Computed values

NaGaCr₂O₈ [C2/m]; r²SCAN; lattice vibrational free energy at 50 K: 76 meV per atom; lattice vibrational free energy at 100 K: 74 meV per atom; lattice vibrational free energy at 200 K: 65 meV per atom; lattice vibrational free energy at 298 K: 48 meV per atom; lattice vibrational free energy at 600 K: -38 meV per atom; lattice vibrational free energy at 1000 K: -206 meV per atom